{"formula": "ZrPN3", "sg": "C2/c", "xc": "r2SCAN + spin-orbit coupling", "spin-orbit-induced spin splitting in the valence band [meV]": 0.00, "α (VB spin splitting) [eV Å]": 0.00, "energy separation of the spin-split conduction bands [meV]": 0.00, "conduction-band spin-splitting coefficient α [eV Å]": 0.00}
{"formula": "RbBa2Os3O12 (rubidium barium osmium oxide)", "sg": "R-3m", "case": "189Os Mössbauer spectrum", "xc": "DFT (r2SCAN)", "osmium isomer shift δIS (rel. to Ir-189 source) [mm/s]": -1.15}